At the r2SCANh level, Ga3AlP4 (P-43m, cubic) shows a calculated direct band gap of 2.40 eV, a calculated band gap with SOC of 2.33 eV, a ρ of 3.69 g/cm3 and a decomposition energy ΔE_d (compound minus competing phases) of 4 meV atom⁻¹.

At the B3LYP level, 3R-copper aluminum oxide shows a calculated direct band gap of 4.51 eV, a ρ of 4.98 g/cm3 and a decomposition energy ΔE_d (compound minus competing phases) of -22 meV atom⁻¹. As measured, it has a density of 5.06 g/cm³ (delafossite).

According to r2SCAN+rVV10, ScS2 (P2_1/c, monoclinic) (spin polarization neglected) has a calculated direct band gap of 1.23 eV.

According to DFT (r2SCAN), cadmium orthosilicate (R-3, rhombohedral) has a calculated direct band gap of 2.29 eV.

At the hybrid DFT (HSE06) level, In2AlP3 (Cc, monoclinic) shows a calculated direct band gap of 2.25 eV.

According to HSE06+D3, rubidium aluminate (Fd-3m, cubic) has a calculated direct band gap of 5.22 eV, a calculated band gap with SOC of 5.21 eV, a ρ of 3.80 g/cm3 and a decomposition energy ΔE_d (compound minus competing phases) of 33 meV atom⁻¹.

According to hybrid DFT (HSE06), CsAsBr4 (P-1, triclinic) has a calculated direct band gap of 3.47 eV.

According to hybrid DFT (HSE06), SmIO5 (C2/c, monoclinic) (remark: 4f levels left out) has a calculated direct band gap of 3.37 eV and a calculated band gap with SOC of 3.18 eV.

At the hybrid DFT (HSE06) level, SiAsS (Pnna, orthorhombic) shows a calculated direct band gap of 3.22 eV and a calculated band gap with SOC of 2.98 eV.

According to hybrid DFT (HSE06), BaSrSiS4 (P2_1/m, monoclinic) has a calculated direct band gap of 4.00 eV, a calculated band gap with SOC of 3.88 eV, a ρ of 3.47 g/cm3 and a decomposition energy ΔE_d (compound minus competing phases) of -14 meV atom⁻¹.

At the hybrid DFT (HSE06) level, alpha-quartz germanium dioxide (P3_121, trigonal) shows a calculated direct band gap of 5.58 eV, a calculated band gap with SOC of 5.48 eV, a ρ of 4.11 g/cm3 and a decomposition energy ΔE_d (compound minus competing phases) of 11 meV atom⁻¹. In the lab, GeO2 (P3121) shows a band gap of 6.6 eV (hexagonal, quartz type) and a density of 4.228 g/cm³ (hexagonal, α-quartz type).

At the hybrid DFT (HSE06) level, Mg4VO5 (C2/m, monoclinic) shows a calculated direct band gap of 3.43 eV, a ρ of 4.02 g/cm3 and a decomposition energy ΔE_d (compound minus competing phases) of 1 meV atom⁻¹.

At the hybrid DFT (HSE06) level, Rb4MgBr6 (R-3c, rhombohedral) shows a calculated direct band gap of 5.28 eV.

According to hybrid DFT (HSE06), RbCuZrTe3 (P2_1/m, monoclinic) has a calculated direct band gap of 0.55 eV.

According to hybrid DFT (HSE06), Be2Sn2As3P (C2, monoclinic) has a calculated direct band gap of 1.54 eV and a calculated band gap with SOC of 1.26 eV.

According to hybrid DFT (HSE06), Th2AsON (P3m1, trigonal) has a calculated direct band gap of 1.72 eV and a calculated band gap with SOC of 1.37 eV.

According to hybrid DFT (HSE06), Ca4Sb2Te (Fd-3m, cubic) has a calculated direct band gap of 1.69 eV and a calculated band gap with SOC of 1.53 eV.

According to hybrid DFT (HSE06), potassium calcium bromide (Cmcm, orthorhombic) has a calculated direct band gap of 5.71 eV.

According to hybrid DFT (HSE06), PNF2 (Cmc2_1, orthorhombic) has a calculated direct band gap of 7.68 eV.

At the hybrid DFT (HSE06) level, MgHg2Te3 (Cc) shows a calculated direct band gap of 0.99 eV and a calculated band gap with SOC of 0.70 eV.

At the r2SCANh level, Sc4TaNb3(PO4)8(SO4)4 (P1) shows a calculated direct band gap of 3.99 eV, a calculated band gap with SOC of 3.98 eV, a ρ of 3.01 g/cm3 and a decomposition energy ΔE_d (compound minus competing phases) of 28 meV atom⁻¹.

According to hybrid DFT (HSE06), CdIn4Sb4Se (Cm) has a calculated direct band gap of 0.38 eV and a calculated band gap with SOC of 0.17 eV.

According to hybrid DFT (HSE06), BiScTe3 (R3m) has a calculated direct band gap of 1.56 eV and a calculated band gap with SOC of 0.15 eV.

At the hybrid DFT (HSE06) level, Ag2HgSiO4 (Fmm2, orthorhombic) shows a calculated direct band gap of 1.51 eV.